Within PBEsol, a Pd6Fe2V(010) slab (Fmmm, #69) (thickness t = 11.2 Å) (remark: doubtful) is found to have a DOS within ~0.2 eV of E_F of 0.836 states/eV per atom, a spin polarisation near the Fermi level of -52.48 % and a highest spin magnetic moment among all atomic sites of 2.900 μB.

The (110) surface of TaIr (P4/mmm) (4.0 Å film) was studied in HSE06, where its vacuum work function equals 4.40 eV.

an Ir3Ge(101) slab (I4/mcm, #140) (thickness t = 4.4 Å) was studied in PBEsol, where its DOS within ~0.2 eV of E_F equals 1.044 states/eV per atom.

ZnTi2N (P6_3/mmc, #194) was studied in PBEsol, where its DOS within ~0.4 eV of E_F equals 0.540 states/eV per atom.

Within PBEsol, a Cd3MgS2Se2(11-20) slab (R3m, #160) (thickness t = 6.3 Å) is found to have an electron affinity of 3.95 eV.

Within PBEsol, an AgBa2LiP2(11-20) slab (P-6m2, #187) (thickness t = 6.7 Å) is found to have a surface energy σ of 0.84 J/m².

Within HSE06, the (100) surface of FeCoGa (I4mm) (4.3 Å film) (remark: doubtful) is found to have a vacuum work function of 3.72 eV.

Within PBEsol, CoFe7 (Fm-3m, #225) (remark: doubtful) is found to have a compression modulus of 228 GPa.

Within PBEsol, Y substituting for Zr in ZrPtGa (P-62c) (1 in 12) is found to have a DOS within ~0.4 eV of E_F of 0.411 states/eV per atom.

The (100) surface of Pd2Te2SeS (P21) (6.1 Å film) was studied in LDA, where its computed band gap equals 0.47 eV.

Mo3TaSe6Te2 (P3m1, #156) was studied in BEEF-vdW, where its DOS within ~0.4 eV of E_F equals 0.270 states/eV per atom, its spin polarisation near the Fermi level equals -1.73 % and its highest spin magnetic moment among all atomic sites equals 0.198 μB.

Within MACE-MPA-0 (machine-learned potential), SnTi3C (Pm-3m, #221) is found to have a Voigt–Reuss–Hill shear modulus of 69.86 GPa, an E_VRH of 178.8 GPa, an elastic modulus C11 of 235.7 GPa, an elastic modulus C12 of 85.39 GPa, an elastic modulus C44 of 66.52 GPa and a ν_VRH of 0.280.

an Al2Sr3Ge4(110) slab (C2/m, #12) (thickness t = 15.8 Å) was studied in BEEF-vdW (remark: doubtful: the differences between the cells may be largely numerical noise or rounding), where its vacuum work function equals 3.27 eV.

Manganese substituting for calcium in calcium monoaluminate (P2_1/m, #11) (on 1 of 4 sublattice sites) was studied in r2SCAN, where its cell spin magnetic moment equals 5 μB and its highest spin magnetic moment among all atomic sites equals 4.451 μB.

Within PBEsol, a neutral Ti vacancy in TiFeNiAl (F-43m) (32-atom cell, from the pure elements) is found to have an E_f of 3.21 eV.

Within r²SCAN+SOC, neutral antisite silicon on the palladium sublattice in Pd6Ba2SiP (R-3m, #166) (30-atom supercell) is found to have a DOS within ~0.4 eV of E_F of 0.352 states/eV per atom.

NbTaLu2O8 (P2, #3) was studied in r2SCAN, where its E_f equals -3.51 eV atom⁻¹.

Within r2SCAN, SnSc2As (R-3m, #166) is found to have a DOS within ~0.4 eV of E_F of 0.355 states/eV per atom.

Within rMS-RPBEl, PdCo2Fe3 (P4/mmm, #123) is found to have a total magnetic moment per atom of 2.15 μ_B/atom.

A neutral Co-on-Mn antisite (next to 8 Mn) in Mn4Co3 (R-3) (28-atom cell, Co-rich) was studied in SevenNet-0 (machine-learned potential), where its E_f equals 0.18 eV.

The (11-20) surface of LaPdSi (P63/mmc) (4.2 Å film) was studied in HSE06, where its computed band gap equals 0.00 eV.

Within r2SCAN, an InZnNO(010) slab (Pmc2_1, #26) (thickness t = 5.8 Å) (remark: doubtful: the cells may differ in a second way, such as a distortion that only some of them made, so their differences needn't come from the stated change) is found to have a computed min. direct gap of 1.043 eV.

Within r2SCAN, a neutral interstitial hydrogen atom in Al3N2As (P6_3mc, #186) (48-atom supercell) is found to have a DOS within ~0.4 eV of E_F of 0.066 states/eV per atom.

A neutral hydrogen-site vacancy (site 2 of 4) in H4MnPO5F (P-1, #2) (24-atom supercell) was studied in PBE0-1/3, where its computed gap between the highest occupied and lowest unoccupied levels equals 4.220 eV, its cell spin magnetic moment equals 9 μB and its highest spin magnetic moment among all atomic sites equals 4.646 μB.

Manganese substituting for scandium in Pd6HfSc (P6_3/mmc, #194) (on 1 of 4 sublattice sites) was studied in r2SCAN, where its ΔE_sub equals 2.27 eV.

Within LDA, the (110) surface of MgTiZn2 (Fm-3m) (11.1 Å film) is found to have a DOS within ~0.2 eV of E_F of 0.697 states/eV per atom.

Within HSE06, silver substituting for cadmium (site 4 of 6) in Cd6STe5 (P3m1, #156) (on 1 of 18 sublattice sites) is found to have a computed gap between the highest occupied and lowest unoccupied levels of 0.000 eV.

Within r2SCAN, a RuMo8(110) slab (I4/mmm, #139) (thickness t = 6.6 Å) is found to have an average nearest-neighbor distance of 2.644 Å, an extent of the slab's atomic coordinates along the surface normal of 4.318 Å and a minimum atomic pair distance r_min of 2.632 Å.

Within r2SCAN, rubidium substituting for potassium (site 2 of 3) in WK3O3F3 (R3, #146) (on 1 of 12 sublattice sites) is found to have a unit-cell edge length a of 6.263 Å, a unit-cell parameter c of 15.29 Å, an avg. dopant–NN distance (6 neighbors) of 2.724 Å and a relative change in volume per atom of 1.311 %.

Within r2SCAN, AcNaPo2 (R-3m, #166) is found to have an electron effective mass of 0.43 mₑ.

Within PBEsol, an Al2HfSc4(10-11) slab (R-3m, #166) (thickness t = 8.2 Å) is found to have a surface energy σ of 1.62 J/m².

Within PBEsol, Zr6HfN7 (I4/mmm, #139) is found to have a compression modulus of 272 GPa.